Simulation summary

| formula | space group | functional | remark | result |
|---|---|---|---|---|
| CaHf₃N₄ | C2/m | r2SCAN, with independent particles | - | extinction coefficient κ of the film at a wavelength of 248 nm 0.93; real part of the film's complex refractive index at 248 nm 2.39 |
| RbCuO₂ | Cmcm | r2SCAN+U+rVV10 | - | E_f -1.10 eV per atom |
| Ag₂CdSiO₄ | I4̄ | r²SCAN | - | net magnetic moment μ 0.00 Bohr magnetons per atom |
| NdYI₃ | C2/m | DD-r2SCANH | 4f levels left out | excess of the smallest direct bandgap over the fundamental bandgap at the DD-r2SCANH level 0.17 eV |